Computed values

BaAu2GaSn (P4/nmm) by r2SCAN meta-GGA => calculated band gap 0.00 eV
MnTcBr6 (P-31m) by HSE06 hybrid DFT => calculated least direct gap 2.28 eV